Co$_{2}$IrMn$_{2}$Ta (Pmma)
functional: DFT-PBE
unit cell dimension a: 12.60 angstrom
b: 2.744 angstrom
lattice parameter c: 4.588 angstrom

AlYN$_{2}$ (R$\bar{3}$m)
functional: DFT-PBEsol
D$_{calc}$: 5.294 g cm⁻³
⟨d$_{NN}$⟩: 2.201 angstrom
unit cell dimension a: 3.194 angstrom
lattice parameter c: 15.32 angstrom
mean distance between the aluminum site and the 6 closest atoms: 2.154 angstrom

Mo$_{3}$WTe$_{8}$ (Pmm2), +2% uniaxial deformation along [100], cell otherwise fixed
functional: HSE06@PBE
computed energy gap: 1.10 eV

AlGaIn2P4 (P-4m2, no. 115), -1% biaxial strain in the (001) plane
functional: DFT-PBEsol
harmonic mean of the directional hole effective masses: 0.209 m₀
strain energy E$_{s}$: 1.596 meV/atom
avg. in-plane stress (+ = tension): -1.111 GPa